DFT results

- tetragonal BaSrTi₂O₆ [P4mm], under biaxial strain of -1% in the (110) plane: rigid-ion Morse (force field) (remark: doubtful) energy difference ΔE with respect to the unstrained lattice 2.787 meV atom⁻¹, average in-plane stress (σ_xx + σ_yy)/2 (tensile > 0) -3.637 GPa